First-principles data

At the DFT (r2SCAN) level, Zr₂TiN (zirconium titanium nitride) (space group No. 194) shows a density of 6.03 g/cm³, an energy above competing phases of 157 meV/atom, a cohesive energy of 6.12 eV/atom and a states at Fermi level of 0.74 per eV per atom. According to DFT (PBEsol), a (101̄0) slab of Zr₂SnN (zirconium tin nitride) (space group No. 194) has a work function of 3.45 eV. According to DFT (r2SCAN), intermetallic LiPd₃In₄ (space group No. 166) has a bulk modulus of 102 GPa. According to hybrid DFT (HSE06), CaGd2Te4 (space group C2/m) has a computed least direct gap of 1.95 eV. According to the Boltzmann equation for a metal (r2SCAN, scaled by Ziman's formula, with PBEsol's spin-orbit correction), Pb₅Se₆ (lead selenide) (space group No. 12) has a phonon-limited resistivity at 77 K by Ziman's formula in r2SCAN, with any correction for spin-orbit coupling of 48.91 μΩ cm. At the DFT (r2SCAN) level, KAgO (potassium silver oxide) (space group No. 139) shows an electronic permittivity of 3.65, a lowest optical vibration at Γ of 47 cm⁻¹ and a highest vibration at Γ, with the longitudinal shift of 547 cm⁻¹. At the DFT (PBEsol) level, Sc₂HfN₂ (scandium hafnium nitride) (space group No. 166) shows a net magnetic moment of 0.00 μB/atom. At the DFT (r2SCAN) level, HfTiZnN (hafnium titanium zinc nitride) (space group No. 63) shows a density of 9.30 g/cm³, an energy above competing phases of -13 meV/atom, a cohesive energy of 5.51 eV/atom and a states at Fermi level of 0.44 per eV per atom. At the r2SCAN+U+rVV10 level, Ni₂Mn₃O₈ (nickel manganese oxide) (space group No. 186) shows a volume of 10.0 Å³/atom. According to hybrid DFT (HSE06), NaBa₂ReO₆ (sodium barium rhenium oxide) (space group No. 225) has a computed band gap of 3.30 eV. According to DFT (r2SCAN), a (1 3 0) slab of Ti₃CuO (titanium copper oxide) (space group No. 63) has a work function of 3.83 eV. At the G₀W₀@r2SCAN, with spin-orbit coupling where it matters, averaged at 300 K, over all directions level, As3 P1 Si2 Zn2 (space group No. 5) shows a mean electron mass by G0W0 of 0.381 mₑ. At the hybrid DFT (HSE06) level, Rb₂PbO₂ (rubidium lead oxide) (space group No. 2) shows a computed least direct gap of 2.71 eV. According to DFT (r2SCAN), the (211) surface of MnCu8 (space group I4/mmm) has a work function of 4.47 eV. According to DFT (r2SCAN), intermetallic La₂Pd₃Al₂ (space group No. 63) has a density of 7.22 g/cm³, an energy above competing phases of 3 meV/atom, a cohesive energy of 4.79 eV/atom and a states at Fermi level of 0.52 per eV per atom. At the DFT (r2SCAN) level, delafossite CuGaO2 (space group R-3m) shows a lattice thermal conductivity in its best direction at 300 K by the Boltzmann equation in r2SCAN of 43.79 W/(m K).